First-principles data

- Na$_{9}$Ta$_{2}$VTe$_{12}$ (P3m1): PET-MAD-S 1.6 (machine-learned potential) (remark: doubtful: the cell and its end members may not have kept one structure) energy of mixing from Na3VTe4 and Na3TaTe4 in the I-43m structure 0.442 meV/atom